DFT results

| Crystal | Space group | System | Theory | Remark | Configuration coordinate displacement ΔQ for the +2/+1 transition [amu^½ Å] | max. atomic displacement, +2/+1 [Å] |
|---|---|---|---|---|---|---|
| α-Al2O3 | R-3c | Hg on Al's site, net spin 1 μB at charge +2 and 2 μB at charge +1 | r2SCAN | one charge would lose its carrier to a band | 1.40 | 0.08 |